non-crystalline SiO2 with 4.1 surface OH groups per square nanometer, reaction O-H* + Ru(EtCp)2 → O-Ru(EtCp)* + EtCpH (Ru(EtCp)2 = bis(ethylcyclopentadienyl)ruthenium) at a full inhibitor layer of (dimethylamino)dimethyl(3,3,3-trifluoropropyl)silane (bound by SiMe2(C2H4CF3)(NMe2) + H* → SiC5H10F3* + C2H7N; 2.1 per nm²), 1.45 nm² surface unit cell, gas-phase pressure of 10 Pa by transition-state theory on HSE06-D3(BJ)//r²SCAN+rVV10 (remark: not checked against measurements; an unconfirmed saddle; one patch of a glass that a learned potential made; the separated products may be too high; the slab has a lower form; with estimated vibrations) → base-10 logarithm of the per-site net rate in s⁻¹ at 150 °C, assuming no competing reactions -33.3, base-10 logarithm of the per-site net rate in s⁻¹ at 250 °C, assuming no competing reactions -27.6, base-10 logarithm of the per-site net rate in s⁻¹ at 350 °C, assuming no competing reactions -23.7
clean ruthenium (0001) surface, reaction Ru(tmm)(CO)3 → Ru(tmm)(CO)2* + CO* (Ru(tmm)(CO)3 = tricarbonyl(trimethylenemethane)ruthenium) at a full inhibitor layer of 1,3-diisopropylimidazol-2-ylidene (bound by IiPr → C9H15N2* + ½ H2; 1.9 per nm²), less one molecule per cell,, 1.57 nm² surface unit cell, gas-phase pressure of 10 Pa by transition-state theory on r²SCAN+rVV10 (remark: not checked against measurements; a higher saddle may lie on the way; the product can fall back, so it assumes a further step that takes 1 s; with estimated vibrations) → base-10 logarithm of the per-site net rate in s⁻¹ at 150 °C, assuming no competing reactions 2.6, base-10 logarithm of the per-site net rate in s⁻¹ at 250 °C, assuming no competing reactions 2.1, base-10 logarithm of the per-site net rate in s⁻¹ at 350 °C, assuming no competing reactions 1.8
clean tungsten (110) surface, reaction C3H4F3S* → C3H4F3* + S* at a full inhibitor layer of CF3C2H4SH (bound by CF3C2H4SH → C3H4SF3* + ½ H2; 6.1 per nm²), 1.48 nm² supercell by transition-state theory on rev-vdW-DF2//r²SCAN+rVV10 (remark: r2SCAN+rVV10 missed its lab check on layers' densities and losses; the loss may only thin the layer; the product can fall back, so it assumes a further step that takes 1 s; the products may lie far above their lowest places; the top and products are at different molecules of the layer; with estimated vibrations) → base-10 logarithm of the per-site net rate in s⁻¹ at 150 °C, assuming no competing reactions 5.5, base-10 logarithm of the per-site net rate in s⁻¹ at 250 °C, assuming no competing reactions 4.4, base-10 logarithm of the per-site net rate in s⁻¹ at 350 °C, assuming no competing reactions 3.6, base-10 logarithm of the per-site net rate in s⁻¹ at 450 °C, assuming no competing reactions 3.0
non-crystalline HfO2 with 6.7 surface OH groups per square nanometer, reaction Hf(NMe2)4 → HfC8H24N4(H)* (in which the surface's O-H bond parts, with what it took from the surface in brackets; Hf(NMe2)4 = tetrakis(dimethylamido)hafnium) at a full inhibitor layer of butanoic acid (bound by nPrCOOH + OH* → C4H7O2* + H2O; 5.0 per nm²), less one molecule per cell,, 1.19 nm² surface unit cell, gas-phase pressure of 10 Pa by transition-state theory on rev-vdW-DF2//r²SCAN+rVV10 (remark: not checked against measurements; a product has no bond to the surface, and might desorb; one patch of a glass that a learned potential made; the product can fall back, so it assumes a further step that takes 1 s; with estimated vibrations) → base-10 logarithm of the per-site net rate in s⁻¹ at 150 °C, assuming no competing reactions -23.8, base-10 logarithm of the per-site net rate in s⁻¹ at 250 °C, assuming no competing reactions -23.2, base-10 logarithm of the per-site net rate in s⁻¹ at 350 °C, assuming no competing reactions -22.8
TiN(111), with a full layer of O in the places of the next N, and H on one O in three, reaction C5H13O3Si* + H2O → C5H14O3Si + OH* at a full inhibitor layer of trimethoxy(propyl)silane (bound by Si(nPr)(OMe)3 + H* → SiC5H13O2* + CH4O; 1.8 per nm²), 1.62 nm² cell, gas at 10 Pa by transition-state theory on rev-vdW-DF2//r²SCAN+rVV10 (remark: r2SCAN+rVV10 missed its lab check on layers' densities and losses; a higher saddle may lie on the way) → base-10 logarithm of the per-site net rate in s⁻¹ at 150 °C, assuming no competing reactions -20.5, base-10 logarithm of the per-site net rate in s⁻¹ at 250 °C, assuming no competing reactions -16.3, base-10 logarithm of the per-site net rate in s⁻¹ at 350 °C, assuming no competing reactions -13.4, base-10 logarithm of the per-site net rate in s⁻¹ at 450 °C, assuming no competing reactions -11.4
amorphous MoO3 with 4.1 OH per nm² (a model of molybdenum's native oxide), carrying the product of O-H* + Ru(acac)2(CO)2 → O-Ru(acac)(CO)2* + Hacac, reaction Ru(acac)(CO)2* + H2 → RuH(CO)2* + Hacac, 1.46 nm² surface unit cell, gas-phase pressure of 10 Pa by transition-state theory on HSE06-D3(BJ)//r²SCAN+rVV10 (remark: not checked against measurements; a lower path may exist; one patch of a glass that a learned potential made; the precursor's own reaction is doubtful) → base-10 logarithm of the per-site net rate in s⁻¹ at 150 °C, assuming no competing reactions -18.0, base-10 logarithm of the per-site net rate in s⁻¹ at 250 °C, assuming no competing reactions -13.8, base-10 logarithm of the per-site net rate in s⁻¹ at 350 °C, assuming no competing reactions -10.9, base-10 logarithm of the per-site net rate in s⁻¹ at 450 °C, assuming no competing reactions -8.7
Si(100)-2×1:H, with a single H on every dimer atom, reaction MoO2Cl2 → MoO2Cl* + Cl* (opening one of the surface's Si-Si bonds), 1.18 nm² surface unit cell, gas-phase pressure of 10 Pa by transition-state theory on r²SCAN+rVV10 (remark: this method missed its lab check on sticking probabilities; a lower path may exist; a lower, reacted state exists; a spin crossing wasn't calculated; other bonds change too; the product can fall back, so it assumes a further step that takes 1 s; with estimated vibrations) → base-10 logarithm of the per-site net rate in s⁻¹ at 150 °C, assuming no competing reactions -14.7, base-10 logarithm of the per-site net rate in s⁻¹ at 250 °C, assuming no competing reactions -14.5, base-10 logarithm of the per-site net rate in s⁻¹ at 350 °C, assuming no competing reactions -14.3, base-10 logarithm of the per-site net rate in s⁻¹ at 450 °C, assuming no competing reactions -14.2
θ-TaN(0001), with a full layer of NH in the places of the next N, reaction Mo(CO)6 → Mo(CO)5* + CO, 0.89 nm² cell, gas at 10 Pa by transition-state theory on r²SCAN+rVV10 (remark: this method missed its lab check on sticking probabilities; a product has no bond to the surface, and might desorb; a structure isn't fully relaxed) → base-10 logarithm of the per-site net rate in s⁻¹ at 150 °C, assuming no competing reactions -10.3, base-10 logarithm of the per-site net rate in s⁻¹ at 250 °C, assuming no competing reactions -8.1, base-10 logarithm of the per-site net rate in s⁻¹ at 350 °C, assuming no competing reactions -6.6, base-10 logarithm of the per-site net rate in s⁻¹ at 450 °C, assuming no competing reactions -5.4
clean copper (111) surface, reaction [C8H17O3P]H* + RuO4 → [C8H17O3P]ORuO2(OH)* at a full inhibitor layer of octylphosphonic acid (bound by OctPO3H2 → PC8H18O3* + ½ H2; 5.4 per nm²), 1.48 nm² surface unit cell, gas-phase pressure of 10 Pa by transition-state theory on rev-vdW-DF2//r²SCAN+rVV10 (remark: not checked against measurements; with estimated vibrations) → base-10 logarithm of the per-site net rate in s⁻¹ at 150 °C, assuming no competing reactions -8.2, base-10 logarithm of the per-site net rate in s⁻¹ at 250 °C, assuming no competing reactions -6.7, base-10 logarithm of the per-site net rate in s⁻¹ at 350 °C, assuming no competing reactions -5.7
clean TiC (100) facet, reaction C4H9S* → C4H8 + SH* at a full inhibitor layer of butanethiol (bound by BuSH → C4H9S* + H*; 2.5 per nm²), 1.21 nm² supercell by transition-state theory on optB88-vdW//r²SCAN+rVV10 (remark: r2SCAN+rVV10 missed its lab check on layers' densities and losses; the loss may only thin the layer) → base-10 logarithm of the per-site net rate in s⁻¹ at 150 °C, assuming no competing reactions 0.4, base-10 logarithm of the per-site net rate in s⁻¹ at 250 °C, assuming no competing reactions 3.1, base-10 logarithm of the per-site net rate in s⁻¹ at 350 °C, assuming no competing reactions 4.9, base-10 logarithm of the per-site net rate in s⁻¹ at 450 °C, assuming no competing reactions 6.3
amorphous Al2O3 with 7.2 OH per nm², reaction O-H* + Ru(dmpd)2 → O-Ru(dmpd)* + Hdmpd (Ru(dmpd)2 = bis(2,4-dimethylpentadienyl)ruthenium), 2.22 nm² cell, gas at 10 Pa by transition-state theory on optB88-vdW//r²SCAN+rVV10 (remark: r2SCAN+rVV10 missed its lab check on sticking probabilities; a lower path may exist; one patch of a glass that a learned potential made; the saddle may be that of another motion; the slab has a lower form) → base-10 logarithm of the per-site net rate in s⁻¹ at 150 °C, assuming no competing reactions -2.2, base-10 logarithm of the per-site net rate in s⁻¹ at 250 °C, assuming no competing reactions -1.7, base-10 logarithm of the per-site net rate in s⁻¹ at 350 °C, assuming no competing reactions -1.7, base-10 logarithm of the per-site net rate in s⁻¹ at 450 °C, assuming no competing reactions -1.7
hydroxylated wurtzite ZnO(0001), with 5.6 bridging OH per nm², reaction Ru(tmm)(CO)3 → RuC7H6O3* (in which the surface's O-H bond parts; Ru(tmm)(CO)3 = tricarbonyl(trimethylenemethane)ruthenium) at a full inhibitor layer of (dimethylamino)trimethylsilane (bound by SiMe3(NMe2) + H* → SiC3H9* + C2H7N; 2.8 per nm²), less one molecule per cell,, 1.44 nm² cell, gas at 10 Pa by transition-state theory on rev-vdW-DF2//r²SCAN+rVV10 (remark: not checked against measurements; other bonds change too; the polar slab has an unscreened field; the product can fall back, so it assumes a further step that takes 1 s; with estimated vibrations) → base-10 logarithm of the per-site net rate in s⁻¹ at 150 °C, assuming no competing reactions -5.5, base-10 logarithm of the per-site net rate in s⁻¹ at 250 °C, assuming no competing reactions -7.4, base-10 logarithm of the per-site net rate in s⁻¹ at 350 °C, assuming no competing reactions -8.6